[r²SCAN+rVV10] GeH₂/α-cristobalite SiO₂(101), single-silanol density 4.9 nm⁻², coverage 0.61 per nm², reacted: GeOH3 (with OH from the surface, on Si) (remark: this method missed its lab check; other products may be lower): ΔE_ads, reactive, from the gas phase (exothermic < 0) = -1.02 eV
[rev-vdW-DF2//r²SCAN+rVV10] HfCl₄ on unterminated Si(111)-(2×2) adatom/rest-atom surface, coverage 0.65 per nm², reacted: split into HfCl3 (on Si) and Cl (on Si), 1 Hf-Cl bond opened (remark: the same calculation in r2SCAN+rVV10 missed its lab check; other products may be lower): ΔE_ads, reactive, from the gas phase (exothermic < 0) = -1.37 eV
[ωB97M-V//r²SCAN+rVV10] CH₂ on β-Si₃N₄(0001) with surface coverages of 6.0 NH₂/nm² and 6.0 NH/nm², coverage 0.67 per nm², reacted: CH3 (with H from the surface, on N) (remark: not checked against measurements; other products may be lower): ΔE_ads, reactive, from the gas phase (exothermic < 0) = -4.18 eV
[rev-vdW-DF2//r²SCAN+rVV10] HfCl4 adsorbed on bare amorphous HfO2, coverage 0.84 per nm², reacted: split into HfCl3 (on Hf and O) and Cl (on Hf), 1 Hf-Cl bond opened (remark: not checked against measurements; one small patch, and a learned potential made the glass; other products may be lower): ΔE_ads, reactive, from the gas phase (exothermic < 0) = -3.44 eV
[r²SCAN+rVV10] B2H6 adsorbed on amorphous Al2O3 with 7.2 OH per nm², coverage 0.90 per nm², reacted: 1 of its B on 1 O, rearranged, and in the adsorbate 1 B-H bond opened (remark: not checked against measurements; one small patch, and a learned potential made the glass; the surface is metastable, as it has a lower form; other products may be lower): ΔE_ads, reactive, from the gas phase (exothermic < 0) = -0.96 eV